DFT results

r²SCAN with a full core hole gives a hydroxyl's O at interstitial H (charge +1) in amorphous In-Ga-Zn oxide (In:Ga:Zn = 2:1:3) (remark: such values missed their lab check; a learned potential made the glass; some sites include a lasting rearrangement of the glass) a scatter (1σ) of the shift of the centroid of the O K-edge absorption (over 29 sites) of 0.24 eV, a shift of the centroid of the O K-edge absorption (relative to the same atom without the defect, mean over the 8 sites where it's bonded to 2 In and 1 Zn) of 1.00 eV, a shift of the centroid of the O K-edge absorption (relative to the same atom without the defect, mean over the 3 sites where it's bonded to 3 In) of 1.10 eV, a shift of the centroid of the O K-edge absorption (relative to the same atom without the defect, mean over the 5 sites where it's bonded to 1 In, 1 Ga and 1 Zn) of 0.81 eV, a shift of the centroid of the O K-edge absorption (relative to the same atom without the defect, mean over the 5 sites where it's bonded to 1 In and 2 Zn) of 1.14 eV and a shift of the centroid of the O K-edge absorption (relative to the same atom without the defect, mean over the 5 sites where it's bonded to 3 Zn) of 0.90 eV.